First-principles data

* AlRhTiZn (space group F-43m): r2SCAN meta-GGA wavelength of the reflectance dip 400 nm, reflectivity at the dip wavelength 39 %
* Ca2Mg3Y (space group P4/mmm): r2SCAN meta-GGA wavelength of the reflectance dip 440 nm, reflectivity at the dip wavelength 50 %
* MgZr4 (space group I4/m): r2SCAN meta-GGA wavelength of the reflectance dip 420 nm, reflectivity at the dip wavelength 53 %
* Au2Sc3 (space group P4/mbm): r2SCAN meta-GGA wavelength of the reflectance dip 440 nm, reflectivity at the dip wavelength 35 %
* Bi2CaPd2 (space group P2_1/m): r2SCAN meta-GGA wavelength of the reflectance dip 440 nm, reflectivity at the dip wavelength 40 %
* Ag3GeSr (space group P4/nmm): r2SCAN meta-GGA wavelength of the reflectance dip 690 nm, reflectivity at the dip wavelength 57 %
* Au2Pd3Sc2 (space group C2/m): r2SCAN meta-GGA wavelength of the reflectance dip 470 nm, reflectivity at the dip wavelength 45 %
* La3RhIrPdSn3 (space group P-6): r2SCAN meta-GGA wavelength of the reflectance dip 700 nm, reflectivity at the dip wavelength 49 %